triclinic HfH2TeO6 (space group P1)
functional: r2SCAN+D4
modulus of elasticity in shear: 36 GPa
tensile modulus: 93 GPa

monoclinic IrOsSbTeSeS (space group P21)
functional: r2SCAN+rVV10
modulus of elasticity in shear: 101 GPa
tensile modulus: 249 GPa

scheelite SrWO4
functional: r2SCAN+rVV10
modulus of elasticity in shear: 37 GPa
tensile modulus: 95 GPa

tetragonal Mg11As4Se5 (space group I-4m2)
functional: r2SCAN
modulus of elasticity in shear: 24 GPa
tensile modulus: 62 GPa

tetragonal ordered Ba0.5Sr0.5Zr0.5Ti0.5N2 (space group P4mm)
functional: r2SCAN
modulus of elasticity in shear: 51 GPa
tensile modulus: 134 GPa

tetragonal AgCd2GaTe4 (space group I-42m)
functional: r2SCAN+rVV10
modulus of elasticity in shear: 15 GPa
tensile modulus: 41 GPa

cubic ordered MnCoNiGe0.25Si0.75 (space group P-43m)
functional: r2SCAN
modulus of elasticity in shear: 95 GPa
tensile modulus: 244 GPa

monoclinic WMo2GaSi5 (space group C2)
functional: r2SCAN
modulus of elasticity in shear: 164 GPa
tensile modulus: 392 GPa

tetragonal CsRh8Zn2Ga2As3 (space group P4/mmm)
functional: r2SCAN
modulus of elasticity in shear: 51 GPa
tensile modulus: 128 GPa

Ba2Bi2O5 (space group Pbam)
functional: r2SCAN+U
modulus of elasticity in shear: 35 GPa
tensile modulus: 89 GPa

monoclinic Sn2Nb2O7 (space group C2/c)
functional: r2SCAN+rVV10
modulus of elasticity in shear: 50 GPa
tensile modulus: 129 GPa

rhombohedral perovskite LaCuO3
functional: r2SCAN
modulus of elasticity in shear: 68 GPa
tensile modulus: 180 GPa

orthorhombic ordered Mg0.5Zn0.5O (space group Pmmn)
functional: r2SCAN+rVV10
modulus of elasticity in shear: 100 GPa
tensile modulus: 253 GPa

orthorhombic CuAl2PN4 (space group Pmn21)
functional: r2SCAN+rVV10
modulus of elasticity in shear: 118 GPa
tensile modulus: 299 GPa

monoclinic Ac2CdAs2P2 (space group P21)
functional: r2SCAN
modulus of elasticity in shear: 35 GPa
tensile modulus: 88 GPa

Ba10LaMoSn4P12 (space group P1)
functional: r2SCAN+rVV10
modulus of elasticity in shear: 17 GPa
tensile modulus: 43 GPa